PET-OMAD-S (machine-learned potential) gives a (10-10)-oriented PtPdGe surface (space group P63mc) (10.6 Å film) a surface energy σ of 1.76 J m-2.
SevenNet-l3i5 (machine-learned potential) predicts that the (010) surface of Ca2Fe2Ge2N (space group C2/m) (7.9 Å film) has a surface energy σ of 1.02 J m-2.
DFT-HSE06 gives a (11-20)-oriented Ga2In2BAs5 surface (space group R3m) (4.0 Å film) (remark: doubtful: it includes the strain energy of another functional's geometry) a surface energy σ of 0.31 J m-2.
DFT-HSE06 predicts that a (0 1 0)-oriented NiMoB2 surface (space group P21/m) (12.1 Å film) (remark: doubtful: it includes the strain energy of another functional's geometry) has a surface energy σ of 3.39 J m-2.
SevenNet-0 (machine-learned potential) predicts that a (11-20)-oriented CdS surface (space group R3m) (4.1 Å film) has a surface energy σ of 0.28 J m-2.
DFT-PBEsol predicts that a (11-20)-oriented CuScSe2 surface (space group P3m1) (3.9 Å film) has a surface energy σ of 0.47 J m-2.
DFT-HSE06 gives the (100) surface of SrMnPdAs2 (space group I-4m2) (6.2 Å film) (remark: doubtful: it includes the strain energy of another functional's geometry) a surface energy σ of 1.17 J m-2.
DFT-r2SCAN gives a (1 1 0)-oriented GaCu2Ti surface (space group Fm-3m) (8.4 Å film) a surface energy σ of 1.77 J m-2.
DFT-r2SCAN gives a (0 0 1)-oriented Pd4PtRh surface (space group C2/m) (12.6 Å film) a surface energy σ of 2.17 J m-2.
r²SCAN+SOC gives the (100) surface of Pt4CuGa (space group C2/m) (5.5 Å film) (remark: doubtful: it includes the strain energy of another functional's geometry) a surface energy σ of 1.82 J m-2.
DFT-PBEsol gives a (1 0 0)-oriented V5Ti surface (space group Cmmm) (10.8 Å film) a surface energy σ of 2.50 J m-2.
DFT (LDA) gives a (0 1 0)-oriented AgAuCa4N2 surface (space group Amm2) (5.3 Å film) (remark: doubtful: it includes the strain energy of another functional's geometry) a surface energy σ of 1.53 J m-2.